DFT (r2SCAN) run on KAsP2O8 (No. 147) finished: calculated density = 3.23 g/cm^3, signed distance to the hull of all other phases (positive above) = -17 meV atom⁻¹, cohesive energy = 4.80 eV atom⁻¹
DFT (r2SCAN) run on Tc2TiZr (No. 225) finished: average volume per atom = 16.2 Å3/atom